Q: What does r2SCAN give for the (110) surface of Ba2PtH6 [Cmce] (5.4 Å film) (remark: doubtful: it includes the strain energy of another functional's geometry)?
A: The surface energy σ is 0.5 J/m^2.

Q: What does r2SCAN give for the (110) surface of LiPd2Sn [Fm-3m] (6.6 Å film)?
A: The surface energy σ is 1.0 J/m^2.

Task: estimate the PBEsol result for Si substituting for Ga (site 1 of 2) in InGa2Al2As5 [Cm] (1 in 6).
Answer: lattice parameter along the a axis 7.095 Å, cell length b 4.068 Å, length of lattice vector c 16.73 Å, mean dopant–neighbour distance over the 4 closest atoms 2.421 Å and change in average atomic volume 0.252 %

Q: What does PBE give for orthorhombic Pb3Se2Te [Immm]?
A: The formation energy per atom is -0.5 eV/atom.

Q: What does PBE give for trigonal Na2Li2SeS3 [P3m1] (remark: doubtful: the cell and its end members may not have kept one structure)?
A: The mixing enthalpy with respect to P3m1 NaLiS2 and P3m1 NaLiSe2 is -2.063 meV atom⁻¹.

Task: estimate the r2SCAN result for a (111) film of Al (about 12 Å thick, with Ti for the outermost Al).
Answer: calculated E_g 0.0 eV

Task: estimate the SevenNet-l3i5 (machine-learned potential) result for monoclinic Zn2Ge2As3P [C2].
Answer: transverse wave speed c_T in a polycrystalline solid 2.236 km/s and θ_D from elastic constants 263.8 K

Task: estimate the LDA result for the FeB-type hafnium monosilicide(001) surface (film 10.4 angstroms in thickness).
Answer: work function Φ 4.3 eV

Task: estimate the PBEsol result for Zn replacing In (ZnIn) (site 3 of 3) in rhombohedral In3GaO6 [R3] (site fraction 1/12).
Answer: lattice parameter along the a axis 5.372 Å, length of lattice vector c 14.20 Å, mean dopant–neighbour distance over the 6 closest atoms 2.140 Å and change in average atomic volume -0.933 %

Q: What does PBE give for a (111)-oriented film of cobalt disilicide (CoSi2) (~9 Å thick)?
A: The work function Φ is 5.1 eV.

Q: What does PBE give for the (001) surface of PdNiGe [P4/nmm] (6.2 Å film)?
A: The work function Φ is 4.3 eV.

Task: estimate the PBEsol result for orthorhombic Pb3SSe2 [Immm].
Answer: atomic volume 28 Å³ per atom